DFT results

rVV10 run on Cu2MoBr6 (copper molybdenum bromide) [R-3], (0001) in-plane biaxial strain of -1.2% finished: density of states within about 0.2 eV of the Fermi level = 0.515 states/eV per atom, spin polarisation near the Fermi level = 97.75 %, largest spin moment on one atom = 1.787 μB, energy relative to the unstrained cell = 1.583 meV/atom, mean in-plane stress, positive in tension = -0.865 GPa
DFT (r2SCAN) run on Hf2MnIr [Fm-3m] finished: density of states within about 0.2 eV of the Fermi level = 0.159 states/eV per atom
AM05 run on Ir-Cu-Ag compound Ir2Cu2Ag [C2/m] finished: density of states within about 0.2 eV of the Fermi level = 0.668 states/eV per atom
DFT (PBEsol) run on ordered In0.5Ga0.5P0.25As0.75 [P3m1], uniaxial ε_[0001] = +3.6%, ε⊥ = 0 (remark: without LO-TO splitting) finished: top optical phonon = 300 cm⁻¹
DFT (r2SCAN) run on Ba-Sc-Sn compound BaScSn [P4/nmm] finished: lattice constant a = 5.042 Å, lattice constant c = 8.085 Å, density = 4.863 g/cm³, mean distance to the nearest neighbour = 3.228 Å
MS1 run on Heusler TiCo2Sn finished: calculated band gap = 0.00 eV
vdW-DF2 run on ordered AlAs0.2Sb0.8 [R3m] (remark: doubtful: it includes the strain energy of another functional's geometry) finished: energy of formation = -0.36 eV per atom
DFT (r2SCAN) run on Ag2CoSnS4 (silver cobalt tin sulfide) [I-42m], (100) in-plane biaxial strain of -1.6% finished: net moment = 0.00 μB per atom
hybrid DFT (HSE06) run on Cd3 S4 Se2 Sn3 [P3m1] (remark: doubtful: it includes the strain energy of another functional's geometry) finished: energy of formation = -0.46 eV per atom
hybrid DFT (HSE06) run on C1 N1 Zr4 [Cmmm], (010) in-plane biaxial strain of +2% finished: volume = 16.9 Å³ per atom
r²SCAN+D4 run on Au2 Mg1 S1 Se3 Si1 [Cm] (remark: doubtful: it includes the strain energy of another functional's geometry) finished: energy of formation = -0.49 eV per atom
DFT (r2SCAN) run on Ir-Cu-Al compound IrCuAl4 [I422] finished: energy of formation = -0.44 eV per atom
PET-OMAD-S (machine-learned potential) run on SrCa2P2 [P-3m1] finished: shear modulus (Hill average) = 23.07 GPa, Young's modulus (Hill average) = 58.32 GPa, elastic constant C11 = 79.15 GPa, elastic constant C12 = 33.00 GPa, elastic constant C13 = 31.02 GPa, elastic constant C33 = 42.64 GPa
rVV10 run on At2 Zn1 [P-3m1] finished: highest zone-centre vibration of the computed cell = 134.4 cm⁻¹
vdW-DF-cx run on Ni4Mg3In5 [P-43m] finished: density of states within about 0.4 eV of the Fermi level = 0.528 states/eV per atom
DFT (r2SCAN) run on Ta-Rh-Al compound TaRh4Al5 [P4/mmm], using the TaNi4Al5 cell parameters finished: calculated band gap = 0.00 eV